Simulation summary

At the r2SCAN+D3(BJ)-ATM level, orthorhombic As1 Ru5 Ta2 (Pbam) shows a volume of 14.5 Å³ per atom. At the r2SCAN meta-GGA level, SiGe (P4122) shows a volume of 21.5 Å³ per atom.